Calculated properties

According to r²SCAN, Ca at the Hf position complexed with Sn at the Hf position in monoclinic HfO$_2$ (charge -2) (remark: such values missed their lab check, which had only other elements) has an initial-state Hf 4f binding-energy shift from the perfect crystal (one atom 2.8 Å from the defect's centre) of -0.70 eV and an initial-state Hf 4f binding-energy shift from the perfect crystal (one atom 3.1 Å from the defect's centre) of -0.42 eV. At the r²SCAN level, Ti at the Hf position complexed with a Hf monovacancy in zircon-type HfSiO$_4$ (charge -2) (remark: such values missed their lab check, which had only other elements) shows an initial-state Hf 4f binding-energy shift from the perfect crystal (one atom 4.3 Å from the defect's centre) of -1.09 eV. At the r²SCAN level, La at the Zr position complexed with a H interstitial in ordered Hf$_{0.5}$Zr$_{0.5}$O$_2$ [Pc] (polar orthorhombic phase, Hf and Zr in alternate (001) planes, charge 0) (remark: such values missed their lab check, which had only other elements; the frozen core may make Hf's shifts 10 to 20% too large) shows an initial-state Hf 4f binding-energy shift from the perfect crystal (one atom 2.7 Å from the defect's centre) of 0.03 eV and an initial-state Hf 4f binding-energy shift from the perfect crystal (one atom 3.8 Å from the defect's centre) of -0.15 eV.